{"compound": "rhombohedral In4PAs2Sb", "space_group": "#160", "method": "DFT (r2SCAN)", "remark": "doubtful: it includes the strain energy of another functional's geometry", "enthalpy of formation [eV per atom]": -0.3}
{"compound": "trigonal Mo4BCP2", "space_group": "#164", "method": "DFT (PBEsol)", "remark": "doubtful: it includes the strain energy of another functional's geometry", "enthalpy of formation [eV per atom]": -0.4}
{"compound": "YLuO3", "space_group": "P63/mmc", "method": "DFT (PBE)", "enthalpy of formation [eV per atom]": -3.6}
{"compound": "A15 Nb3Si", "space_group": "Pm-3n", "method": "DFT (PBEsol)", "remark": "doubtful: it includes the strain energy of another functional's geometry", "enthalpy of formation [eV per atom]": -0.4}